Calculations on La3Co in Pnma with r2SCAN meta-GGA yield a J_s of 0.044 T and a spin polarisation P(E_F) of 25 %.